At the PET-OMat-S (machine-learned potential) level, Sb substituting for Si (6-fold site) in TiTaSi (P31m) (1 in 9) shows a ΔE_sub of 2.04 eV.